First-principles data

bare Ru(0001) as against amorphous SiO2 with 4.1 × 10¹⁴ OH/cm², initial uptake of tricarbonyl(trimethylenemethane)ruthenium after the inhibitor (dimethylamino)trimethylsilane (100 Pa; a layer with a one-molecule gap in each cell wherever it stays), precursor pressure of 10 Pa by transition-state theory on rev-vdW-DF2//r2SCAN+rVV10 (no better than guessing on published processes) (remark: this method missed its lab check on sticking probabilities; first steps on ideal surfaces, not a film's selectivity; one patch of a glass that a learned potential made; the reference surface relaxed to a lower form; the slab has a lower form; this approach missed its lab check on selectivity; uptake on Ru(0001) may be too high; uptake on SiO2 is rough) => log10 of the relative uptake rate on Ru(0001) versus SiO2 at 150 °C 20.2